| Compound | System | Theory | Remark | Mean bond length of Ca [Å] | Effective coordination number of Ca | Mean bond length of Zr [Å] | Effective coordination number of Zr |
|---|---|---|---|---|---|---|---|
| CaZrO₃ with the ilmenite structure | unstressed R3̄ structure | r²SCAN+rVV10 | not checked against measurements; the ilmenite-type cell's phonons weren't tested | 2.357 | 5.9 | 2.102 | 5.8 |